First-principles data

Ta5Fe (No. 123), +2.4% (100) biaxial strain
functional: mBEEF
average DOS within approximately ±0.2 eV of the Fermi level: 0.935 states/eV per atom
electron spin polarization in an energy window around E_F: 8.82 %
highest spin moment of any atom: 1.666 μB

Mg3Y3CuSi2 (P-62m)
functional: r²SCAN
average DOS within approximately ±0.2 eV of the Fermi level: 0.256 states/eV per atom

L21 MnCu2Sb
functional: r²SCAN
average DOS within approximately ±0.2 eV of the Fermi level: 0.413 states/eV per atom
average Fermi velocity: 5.166 10⁵ m/s
electron spin polarization in an energy window around E_F: -21.28 %
highest spin moment of any atom: 4.095 μB

Zr2Si (I4/mcm), on the lattice of Zr2Ge
functional: TM
average DOS within approximately ±0.2 eV of the Fermi level: 0.526 states/eV per atom

Zr3CN (R-3)
functional: LDA
average DOS within approximately ±0.2 eV of the Fermi level: 0.739 states/eV per atom

AuCu2SiS4 (No. 121)
functional: r2SCAN+D3(BJ)
average DOS within approximately ±0.2 eV of the Fermi level: 0.648 states/eV per atom

NiAu2Zn3 (No. 123)
functional: r2SCAN+rVV10
average DOS within approximately ±0.2 eV of the Fermi level: 0.325 states/eV per atom

ZrAgCd2 (No. 123)
functional: LAK
average DOS within approximately ±0.2 eV of the Fermi level: 0.988 states/eV per atom
average Fermi velocity: 3.671 10⁵ m/s

SrPbCu2P2 (No. 164)
functional: r²SCAN
average DOS within approximately ±0.2 eV of the Fermi level: 0.245 states/eV per atom

fcc Ca (Fm-3m), +1.5% uniaxial strain along [111]
functional: r²SCAN
average DOS within approximately ±0.2 eV of the Fermi level: 1.162 states/eV per atom
average Fermi velocity: 4.552 10⁵ m/s
direction-averaged ω_p: 4.656 eV
free-carrier plasma energy in the ab plane: 4.710 eV
Drude ħω_p (c-axis component): 4.547 eV
direction-averaged ρλ: 12.98 10⁻¹⁶ Ω m²

Hf4CN3 (No. 139)
functional: r2SCAN+rVV10+SOC
average DOS within approximately ±0.2 eV of the Fermi level: 0.242 states/eV per atom

LiMgCuSn (No. 216)
functional: LDA
average DOS within approximately ±0.2 eV of the Fermi level: 0.166 states/eV per atom
average Fermi velocity: 8.335 10⁵ m/s
G_H: 35.17 GPa
VRH Young's modulus: 90.55 GPa
C11: 92.13 GPa
C12: 60.31 GPa

Zr3Sn (Pm-3m)
functional: PBEsol+SOC
average DOS within approximately ±0.2 eV of the Fermi level: 1.274 states/eV per atom
average Fermi velocity: 3.044 10⁵ m/s

Cu4Si (I4/m), +2.25% uniaxial strain along [001]
functional: GGA-PBEsol
average DOS within approximately ±0.2 eV of the Fermi level: 0.267 states/eV per atom
E_strained − E_unstrained: 2.056 meV atom⁻¹
σ (uniaxial, tension positive): 2.719 GPa

Pd4Se (No. 114), -3% (001) biaxial strain
functional: SCAN+rVV10
average DOS within approximately ±0.2 eV of the Fermi level: 0.419 states/eV per atom
E_strained − E_unstrained: 12.64 meV atom⁻¹
average in-plane stress (tensile positive): -4.233 GPa

platinum digermanide (No. 58)
functional: HSE12s
average DOS within approximately ±0.2 eV of the Fermi level: 0.293 states/eV per atom